Simulation summary

TiMn12 [#115]
functional: DFT-r2SCAN
titanium electric field gradient (Vzz): 1.40 ×10²¹ V/m²
ηQ(Ti): 0.28
unsigned quadrupole coupling constant (QCC) of Ti: 8.35 MHz
highest pure quadrupole resonance frequency of titanium: 1.78 MHz

Th2RuIr3Si4 [#115]
functional: DFT-r2SCAN
unscreened Drude plasma frequency ħω_p: 3.52 eV
lowest unscreened intraband plasma energy over electric-field directions: 1.55 eV
lowest volume plasmon energy Ep: 17.67 eV
fraction of incident sunlight absorbed by an opaque specimen: 49 %
visible light transmittance of a 10 nm film: 27 %
spectral width of the indefinite-permittivity range: 0.00 eV

SmYbSe3 [Cmcm]
functional: r2SCAN+rVV10
5d-projected electron count per Sm site in the occupied bands: 1.8
5d-projected electron count per Yb site in the occupied bands: 1.9
4f-projected electron count per Yb site in the occupied bands: 13.4
barycentre of the filled part of the Yb 4f band referenced to the Fermi energy: -1.39 eV
4p-projected electron count per Se site in the occupied bands: 4.6
barycentre of the filled part of the Se 4p band referenced to the Fermi energy: -2.04 eV

MgB2C2 [#58]
functional: DFT-r2SCAN
energy separation between the two highest valence bands: 0.19 eV

NiAs-type PtSn
functional: DFT-r2SCAN
5d-projected electron count per Pt site in the occupied bands: 9.0
barycentre of the filled part of the Pt 5d band referenced to the Fermi energy: -3.83 eV
5s-projected electron count per Sn site in the occupied bands: 1.5
barycentre of the filled part of the Sn 5s band referenced to the Fermi energy: -7.73 eV
5p-projected electron count per Sn site in the occupied bands: 2.5
barycentre of the filled part of the Sn 5p band referenced to the Fermi energy: -3.85 eV

NpBe13 [#226]
functional: DFT-r2SCAN
magnitude of the Np spin magnetic moment with spin-orbit coupling: 3.35 μB

Cs3Na2I5 [#71]
functional: DFT-HSE06
computed Eg: 4.7 eV

Cs2Rb3NaCl6 [#12]
functional: r2SCAN + spin-orbit coupling
spin-orbit-induced spin splitting in the valence band: 0.00 meV
coefficient α of the SOC-induced valence-band spin splitting: 0.00 eV Å
conduction-band spin splitting: 0.00 meV
linear spin-splitting coefficient of the conduction band: 0.00 eV Å